Calculated properties

crystal & space group & method & remark & K$_0$ [GPa] \\
\hline
monoclinic Cs$_3$Bi$_3$Te$_2$SSe$_3$ & Cm, no. 8 & DFT-PBEsol & - & 31 \\
monoclinic Rb$_2$CaThS$_4$ & P2/m, no. 10 & DFT-PBEsol & - & 41 \\
trigonal ZrNiCuAl & P-3m1, no. 164 & PET-OMat-S (machine-learned potential) & - & 133 \\
monoclinic Ra$_4$Sr$_2$Se$_5$S & C2/m, no. 12 & DFT-PBEsol & - & 40 \\
tetragonal Mg$_2$Zr$_2$Li & I4/mmm, no. 139 & HSE12 & doubtful: it relaxed to a cell whose proportions differ from the given one's by over 8% & 59 \\
rhombohedral Cd$_2$HgBeS$_4$ & R3m, no. 160 & PET-OMat-S (machine-learned potential) & - & 56 \\
hexagonal ZnWN$_2$ & P6$_3$/mmc, no. 194 & DFT-PBEsol & - & 289 \\
tetragonal Mg$_2$Sc$_3$Cu & P4/mmm, no. 123 & DFT-PBEsol & - & 58 \\